- ordered In$_{0.5}$Ga$_{0.5}$Te, 2D form, two layers, parallel, Te over Ga: vdW-DF-cx (remark: doubtful) ionization potential (IP) 4.9 eV
- MoSeTe, 2D form, two layers, turned 180°, Te over Se: PBE+D3(BJ) (remark: doubtful) ionization potential (IP) 5.5 eV
- GeC, 2D form, two layers, turned 180°, C over a hollow: rev-vdW-DF2 ionization potential (IP) 5.1 eV
- PtS$_2$, 2D form, two layers, parallel, S over S: r2SCAN+D3(BJ)+SOC ionization potential (IP) 6.4 eV
- MoSe2, sheet, two layers, turned 180°, Se over Mo: LDA ionization potential (IP) 5.3 eV
- ZrSSe, 2D form, two layers, turned 180°, S over Zr: HSE06@PBE (remark: doubtful) ionization potential (IP) 6.2 eV
- PtSSe, 2D form, two layers, turned 180°, Se over Se: PBE (remark: doubtful) ionization potential (IP) 5.9 eV
- InSe, 2D form, two layers, turned 180°, Se over Se: PBE+D3 ionization potential (IP) 5.7 eV
- ordered In$_{0.5}$Ga$_{0.5}$Se$_{0.5}$Te$_{0.5}$, 2D form, two layers, parallel, Se over Te: PBE+D4 (remark: doubtful) ionization potential (IP) 4.9 eV
- SnSb$_2$Te$_4$, 2D form, two layers, turned 180°, Te over Te: LDA ionization potential (IP) 5.2 eV
- Ga2SeS, sheet, two layers, parallel, S over Se: LDA (remark: doubtful) ionization potential (IP) 5.5 eV
- WSSe, sheet, two layers, parallel, Se over S: PBE+D3(BJ) (remark: doubtful) ionization potential (IP) 5.8 eV
- Bi$_2$S$_3$, 2D form, two layers, parallel, S over S: rev-vdW-DF2 ionization potential (IP) 6.5 eV
- SnSiCS, 2D form: LDA (remark: doubtful) ionization potential (IP) 4.4 eV
- SbBiSeTe$_2$, 2D form, two layers, turned 180°, Te over Te: PBE+D3(BJ) (remark: doubtful) ionization potential (IP) 4.9 eV
- GeSb$_2$Te$_4$, 2D form, two layers, turned 180°, Te over Sb: PBE (remark: doubtful) ionization potential (IP) 3.9 eV
- AsSbSe$_2$Te, 2D form, two layers, parallel, Se over Se: HSE03 (remark: doubtful) ionization potential (IP) 5.5 eV
- MoTe2, sheet, two layers, parallel, Te over Te: r2SCAN ionization potential (IP) 5.0 eV
- BiSbTe3, sheet, two layers, turned 180°, Te over Bi: PBE+D3(BJ) (remark: doubtful) ionization potential (IP) 4.9 eV
- ordered In$_{0.5}$Ga$_{0.5}$Se, 2D form, two layers, parallel, Se over Se: LDA (remark: doubtful) ionization potential (IP) 5.9 eV
- GeSe, 2D form, two layers, parallel, Ge over Se: HSE06@PBE (remark: doubtful) ionization potential (IP) 6.3 eV
- PbI2, sheet, two layers, parallel, I over a deeper I: r2SCAN+D3(BJ) ionization potential (IP) 6.5 eV
- ScSbSeTe$_2$, 2D form: PBE+D3(BJ) (remark: doubtful) ionization potential (IP) 5.7 eV
- PbSe, sheet: HSE06@PBE (remark: doubtful) ionization potential (IP) 6.9 eV